{"formula": "wurtzite AlN", "sg": "P63mc", "case": "Ti on Al's site next to Zr on Al's site, charge +1, spin 1/2, about Cs symmetry, nucleus: Al with 4 N at 1.87 to 1.90 Å, 2.96 Å from the atom with the most spin, mean of 2 alike", "xc": "r²SCAN on HSE06 geometries", "quadrupole coupling constant C_Q(²⁷Al) [MHz]": 3.79, "net unpaired spin inside the atomic Voronoi polyhedron [electrons]": 0.002}
{"formula": "sapphire (alumina)", "case": "Si-Hf pair (Si(Al)–Hf(Al)), charge +1, spin 1/2, about C3 symmetry, nucleus: Al with 6 O at 1.83 to 2.05 Å, 3.37 Å from the atom with the most spin, mean of 3 alike", "xc": "r²SCAN on HSE06 geometries", "remark": "this charge is never the stable one", "quadrupole coupling constant C_Q(²⁷Al) [MHz]": 3.71, "net unpaired spin inside the atomic Voronoi polyhedron [electrons]": 0.002}
{"formula": "ordered Hf0.5Zr0.5O2", "sg": "Pc", "case": "Ti-Al pair (Ti(Hf)–Al(Zr)), polar orthorhombic phase, Hf and Zr in alternate (001) planes, charge 0, spin 1/2, about C1 symmetry, nucleus: Al with 6 O at 1.92 to 1.98 Å, part of the defect, 1.97 Å from the atom with the most spin", "xc": "HSE", "remark": "a lower, rearranged state exists", "quadrupole coupling constant C_Q(²⁷Al) [MHz]": 3.42, "EFG asymmetry (V_xx − V_yy)/V_zz": 0.45, "net unpaired spin inside the atomic Voronoi polyhedron [electrons]": -0.008, "s-orbital spin population in the atom's PAW sphere [electrons]": -0.003, "p contribution to the site's PAW-sphere spin magnetisation [electrons]": -0.004, "d-orbital spin population in the atom's PAW sphere [electrons]": -0.001}
{"formula": "zircon (ZrSiO4)", "case": "Al substituting for Si (Al(Si)), charge +1, spin 1, about C2 symmetry, nucleus: Al with 4 O at 1.68 to 1.79 Å, part of the defect, 1.79 Å from the atom with the most spin", "xc": "PBEsol on HSE06 geometries", "remark": "a lower, rearranged state exists; not a gapped ground state in this method", "quadrupole coupling constant C_Q(²⁷Al) [MHz]": -16.3, "net unpaired spin inside the atomic Voronoi polyhedron [electrons]": -0.008}
{"formula": "monoclinic HfO2", "sg": "P21/c", "case": "Al on Hf's site next to interstitial Li, charge +1, spin 1/2, about C1 symmetry, nucleus: Al with 5 O at 1.82 to 1.95 Å and 1 Li at 2.41 Å, part of the defect, 1.9 Å from the atom with the most spin", "xc": "HSE", "quadrupole coupling constant C_Q(²⁷Al) [MHz]": 4.65, "EFG asymmetry (V_xx − V_yy)/V_zz": 0.60, "net unpaired spin inside the atomic Voronoi polyhedron [electrons]": -0.005, "s-orbital spin population in the atom's PAW sphere [electrons]": -0.001, "p contribution to the site's PAW-sphere spin magnetisation [electrons]": -0.003, "d-orbital spin population in the atom's PAW sphere [electrons]": -0.001}
{"formula": "monoclinic zirconia", "sg": "P21/c", "case": "C-Al pair (C(O)–Al(Zr)), charge +2, spin 1/2, on the O site with 3 Zr at a mean 2.09 Å, about C1 symmetry, nucleus: Al with 4 O at 1.81 to 1.94 Å and 1 C at 1.94 Å, part of the defect, 1.94 Å from the atom with the most spin", "xc": "DD-PBE0 on HSE06 geometries", "quadrupole coupling constant C_Q(²⁷Al) [MHz]": -8.21, "net unpaired spin inside the atomic Voronoi polyhedron [electrons]": 0.034}
{"formula": "cubic Y2O3", "sg": "Ia-3", "case": "Al on Y's site next to Hf on Y's site, charge 0, spin 1/2, on the Y site with 6 O at a mean 2.28 Å and the Y site with 6 O at a mean 2.28 Å, about C1 symmetry, nucleus: Al with 4 O at 1.81 to 1.88 Å, part of the defect, 3.37 Å from the atom with the most spin", "xc": "r²SCAN on HSE06 geometries", "quadrupole coupling constant C_Q(²⁷Al) [MHz]": 13.3, "net unpaired spin inside the atomic Voronoi polyhedron [electrons]": 0.003}